Calculated properties

Q: What does scalar-relativistic MP2 give for an isolated pair of neutral O and Zn atoms (lowest electronic state found, relative to the separate atoms) (remark: not checked against measurements)?
A: The pair potential V(r) at r = 0.4 Å is 927.0 eV, the pair potential V(r) at r = 0.45 Å is 646.2 eV, the pair potential V(r) at r = 0.5 Å is 460.3 eV, the pair potential V(r) at r = 0.6 Å is 248.3 eV, the pair potential V(r) at r = 0.7 Å is 142.8 eV and the pair potential V(r) at r = 0.8 Å is 85.02 eV.

Q: What does LAK on r2SCAN geometries give for a Zn atom (bonded to 4 O; 3.40 Å from the defect) at an O vacancy holding two H (charge +2; as one H on metal and a hydroxyl; the missing O was bonded to 3 In; nearest metals In at 2.0 Å, In at 2.3 Å, In at 2.6 Å, In at 2.9 Å and In at 3.3 Å) in amorphous multicomponent oxide with In, Ga and Zn cations in a mole ratio of 5:1:6 (remark: such values missed their lab check; a learned potential made the glass)?
A: The nuclear quadrupole coupling constant C_Q of ⁶⁷Zn is 24.0 MHz.